First-principles data

[RPBE on r2SCAN geometries] interstitially incorporated Y in amorphous TiN, relaxation started from the biggest holes in the network, averaged over sites (remark: the same calculation in r2SCAN missed its lab check; a learned potential made the glass; the glass settled further at some sites; single hops understate the barrier to diffusion): barrier of the easiest single hop = 1.56 eV, solution energy at the easiest hop's saddle (against bulk Y) = 0.72 eV
[DFT (r2SCAN)] interstitially incorporated Si in amorphous TiN, relaxation started from the biggest holes in the network, averaged over sites (remark: this method missed its lab check; a learned potential made the glass; the glass settled further at some sites; single hops understate the barrier to diffusion): barrier of the easiest single hop = 1.92 eV, solution energy at the easiest hop's saddle (against bulk Si) = 2.48 eV
[RPBE on r2SCAN geometries] interstitially incorporated Mg in amorphous TiN, relaxation started from the biggest holes in the network, averaged over sites (remark: the same calculation in r2SCAN missed its lab check; a learned potential made the glass; single hops understate the barrier to diffusion): barrier of the easiest single hop = 1.61 eV, solution energy at the easiest hop's saddle (against bulk Mg) = 1.87 eV
[RPBE on r2SCAN geometries] interstitially incorporated Re in amorphous W2N, relaxation started from the biggest holes in the network, averaged over sites (remark: the same calculation in r2SCAN missed its lab check; a learned potential made the glass; the glass settled further at some sites; single hops understate the barrier to diffusion): barrier of the easiest single hop = 1.78 eV, solution energy at the easiest hop's saddle (against bulk Re) = 2.79 eV
[PBEsol on r2SCAN geometries] interstitially incorporated Ru in amorphous TaC, relaxation started from the biggest holes in the network, averaged over sites (remark: the same calculation in r2SCAN missed its lab check; a learned potential made the glass; the glass settled further at some sites; other atoms move most in some hops; single hops understate the barrier to diffusion): barrier of the easiest single hop = 1.32 eV, solution energy at the easiest hop's saddle (against bulk Ru) = 0.80 eV
[DFT (r2SCAN)] interstitially incorporated Rh in amorphous NbN, relaxation started from the biggest holes in the network, averaged over sites (remark: this method missed its lab check; a learned potential made the glass; the glass settled further at some sites; single hops understate the barrier to diffusion): barrier of the easiest single hop = 1.83 eV, solution energy at the easiest hop's saddle (against bulk Rh) = 2.04 eV
[PBEsol on r2SCAN geometries] interstitially incorporated Rh in amorphous W2N, relaxation started from the biggest holes in the network, averaged over sites (remark: the same calculation in r2SCAN missed its lab check; a learned potential made the glass; the glass settled further at some sites; single hops understate the barrier to diffusion): barrier of the easiest single hop = 1.77 eV, solution energy at the easiest hop's saddle (against bulk Rh) = 1.48 eV
[PBEsol on r2SCAN geometries] an extra Ru atom in amorphous Ru50Ta50, relaxed from the largest voids, mean over sites (remark: the same calculation in r2SCAN missed its lab check; a learned potential made the glass; single hops understate the barrier to diffusion): barrier of the easiest single hop = 1.12 eV